First-principles data

Task: estimate the r²SCAN+U result for CaMn2Si4O12 (P1).
Answer: ΔE$_f$ -2.85 eV/atom

Q: What does r²SCAN+rVV10 give for Sn$_3$As$_2$Te$_6$ (P$\bar{3}$)?
A: The ΔE$_f$ is -0.06 eV/atom.

Q: What does DFT-r2SCAN give for In$_2$CrPuO$_8$ (Cmmm)?
A: The ΔE$_f$ is -2.12 eV/atom.

Task: estimate the r²SCAN+rVV10 result for CsAuCl2 (P63/mmc).
Answer: ΔE$_f$ -1.24 eV/atom

Task: estimate the r²SCAN+U result for Cu$_9$O$_2$(SeO$_3$)$_4$Cl$_6$ (P1).
Answer: ΔE$_f$ -0.85 eV/atom

Task: estimate the r²SCAN+rVV10 result for SrS$_2$ (C2/c).
Answer: ΔE$_f$ -1.64 eV/atom

Q: What does r²SCAN+rVV10 give for Na$_3$PrAc$_2$Te$_6$ (C2/m)?
A: The ΔE$_f$ is -1.62 eV/atom.

Q: What does DFT-r2SCAN give for ScZr$_2$ZnO (P4/mmm)?
A: The ΔE$_f$ is -1.29 eV/atom.

Q: What does r²SCAN+rVV10 give for Ba$_2$Sn$_2$Sb$_2$As (C2/m)?
A: The ΔE$_f$ is -0.73 eV/atom.

Task: estimate the DFT-r2SCAN result for Hf$_2$Cu$_7$ (C2/m).
Answer: ΔE$_f$ -0.17 eV/atom

Task: estimate the DFT-r2SCAN result for Li2AgSn (Fm-3m).
Answer: ΔE$_f$ -0.28 eV/atom

Q: What does DFT-r2SCAN give for BiCu$_2$F$_8$ (I422)?
A: The ΔE$_f$ is -1.98 eV/atom.

Q: What does r²SCAN+U give for CaMg6VO8 (P4/mmm)?
A: The ΔE$_f$ is -2.89 eV/atom.

Q: What does r²SCAN+U give for Ni$_4$Pd$_2$O$_9$ (P$\bar{3}$c1)?
A: The ΔE$_f$ is -0.87 eV/atom.

Task: estimate the DFT-r2SCAN result for WPd$_{12}$ (Im$\bar{3}$).
Answer: ΔE$_f$ -0.01 eV/atom

Task: estimate the DFT-r2SCAN result for SiO$_2$ (Cm).
Answer: ΔE$_f$ -3.00 eV/atom
As measured, SiO2 (phase not stated) has a formation enthalpy of -910.9 kJ/mol (298 K).